DFT results

## In2ZrHf3C2 (P-3m1), 17% unlike-species pairs, P-3m1 ordering
GGA-PBEsol results
density of electronic states g(E) within roughly 0.4 eV on either side of the Fermi level: 0.303 states/eV per atom
ΔE relative to the P3m1 configuration: 0.030 meV/atom